Calculated properties

hydroxylated monoclinic ZrO2(-111), with 4.5 bridging OH per nm², MoCl5 adsorbed on a full inhibitor layer of acetic acid (bound by AcOH + OH* → C2H3O2* + H2O; 4.5 per nm²), 1.33 nm² cell, gas at 10 Pa by transition-state theory on HSE06-D3(BJ)//r2SCAN+rVV10 (remark: not checked against measurements; with estimated vibrations) -> log10 of the equilibrium fractional coverage by the intact molecule, ignoring reactions (400 °C) -6.9
O-vacancy defect with NH added, near the a-HfO₂/a-In₃GaZn₂O₈ heterointerface, within non-crystalline In₃GaZn₂O₈, 0.5 Å from interface no. 1 by HSE06 hybrid DFT (remark: one site in one model; the passivant doesn't stay bonded at the defect) -> net spin moment (charge state +4) 2 μB, largest Hirshfeld spin of one atom, on N (charge state +4) 1.04 μB
HF adsorbed on α-cristobalite SiO₂(101) with 4.9 F per nm², coverage 0.61 × 10¹⁴ cm⁻², molecular state by r2SCAN+rVV10 -> shortest hydrogen bond (F-H···O, from the adsorbate's H to the acceptor) 1.97 Å, largest change in F-H bond length on adsorption 0.009 Å
amorphous InGaZnO4, Ga atom (bonded to 5 O; 3.60 Å from the defect) at an O vacancy (charge 0; the missing O was bonded to 1 In, 1 Ga and 2 Zn; nearest metals Ga at 1.5 Å, Zn at 1.7 Å, In at 2.3 Å, Zn at 2.6 Å and Zn at 3.3 Å) by HSE06 on r2SCAN geometries (remark: such values missed their lab check; a learned potential made the glass) -> quadrupole coupling C_Q of ⁷¹Ga 15.9 MHz